{"formula": "α-cristobalite SiO2(101) slab with single (Q3) silanols at a coverage of 4.9 nm⁻²", "case": "O atom (in a molecule with no bond to the surface; bonded to C; accepting 2 H bonds from O) of intact adsorbed HCOOH, coverage 0.61 per nm²", "xc": "r2SCAN+rVV10", "bond length O-C [Å]": 1.22, "shortest hydrogen-bond length from H to its acceptor (accepted from O) [Å]": 1.74, "height above the adsorbate-free surface's top heavy atom [Å]": 1.2}
{"formula": "unpassivated silicon (100) in the p(2×2) tilted-dimer structure", "case": "O atom (bonded to C, and to Si of the surface) of intact adsorbed acetylacetone (enol), coverage 0.85 per nm²", "xc": "r2SCAN+rVV10", "remark": "at best metastable, as a reacted form is lower", "bond length O-C [Å]": 1.38, "bond length O-Si (to the surface) [Å]": 1.69, "height above the adsorbate-free surface's top heavy atom [Å]": 1.3}
{"formula": "hydroxylated (-111) surface of monoclinic HfO2 with 2.3 terminal and 2.3 bridging OH groups per nm²", "case": "O atom (bonded to C and Hf) of intact adsorbed Hf(OMe)4, coverage 0.76 per nm²", "xc": "r2SCAN+rVV10", "remark": "a bond of the surface opens", "bond length O-C [Å]": 1.39, "bond length O-Hf [Å]": 1.92, "height above the adsorbate-free surface's top heavy atom [Å]": 2.7}
{"formula": "clean α-Al2O3(0001)", "case": "O atom (bonded to C, and to Al of the surface) of intact adsorbed CF3COOH, coverage 0.73 per nm²", "xc": "r2SCAN+rVV10", "remark": "at best metastable, as a reacted form is lower; a bond of the surface opens", "bond length O-C [Å]": 1.35, "bond length O-Al (to the surface) [Å]": 1.77, "height above the adsorbate-free surface's top heavy atom [Å]": 2.1}